[DFT (PBEsol)] HfTaNb2N4 (P3m1), P3m1 ordering, 10% unlike pairs (remark: doubtful: it includes the strain energy of another functional's geometry): total energy with respect to the P-6m2 configuration with 40% unlike-atom pairs = 2.665 meV atom⁻¹